compound	case	theory	remark	⁶⁷Zn quadrupolar coupling constant C_Q [MHz]
amorphous InGaZnO4	Zn atom (bonded to 3 O; 3.21 Å from the defect) at an O vacancy holding one H (charge +1; as H on metal; the missing O was bonded to 2 Ga and 1 Zn; nearest metals Zn at 2.2 Å, Ga at 2.2 Å, Ga at 2.4 Å, Zn at 2.8 Å and Ga at 3.2 Å)	LAK on r²SCAN geometries	such values missed their lab check; a learned potential made the glass	52.4